{"compound": "Sc3ZrSn2N2", "space_group": "P3m1", "method": "r²SCAN", "unscreened intraband plasma energy [eV]": 4.01, "minimum Drude plasma frequency over polarization directions [eV]": 2.00, "lowest bulk plasmon energy [eV]": 13.86, "total solar absorptance of an opaque surface [%]": 45, "light transmittance τ_v of a 10 nm layer [%]": 27, "spectral width of the indefinite-permittivity range [eV]": 0.00}
{"compound": "C13H10N4S", "space_group": "C2/c", "method": "r2SCAN+rVV10", "average C Bader charge [e]": 0.08, "average H Bader charge [e]": 0.09, "average N Bader charge [e]": -0.45, "average S Bader charge [e]": -0.12}